DFT results

compound, space group, theory, remark, formation enthalpy [eV atom⁻¹]
CdZn2SeTe2, Imm2, OFR2, doubtful: it includes the strain energy of another functional's geometry, -0.55